Simulation summary

When TaSn (I4/mmm) (on the lattice of VSn) is calculated with DFT-LDA, the mean density of states in a window of roughly ±0.2 eV centred on EF is 0.789 states/eV per atom and the average Fermi velocity is 4.044 10⁵ m/s.
We ran GGA-PBEsol on YAlN₂ (P3m1, trigonal) ((101̄0) in-plane biaxial strain of -0.5%) and found that its strain-induced change in total energy is 0.488 meV/atom and its average in-plane stress (σxx + σyy)/2 (tensile > 0) is -1.038 GPa.
We ran GGA-PBEsol on Hf2V3Co (R-3m) (-2% uniaxial strain along [11-20]) and found that its mean density of states in a window of roughly ±0.2 eV centred on EF is 0.836 states/eV per atom, its strain-induced change in total energy is 2.913 meV/atom and its longitudinal stress in uniaxial tension (+) or compression (−) is -2.937 GPa.
When cesium magnesium bromide (CsMgBr₃) (P6₃/mmc, hexagonal) (keeping the CsMgI₃ lattice) is calculated with vdW-DF3-opt1, the calculated lowest direct band-gap energy E_dir is 3.672 eV.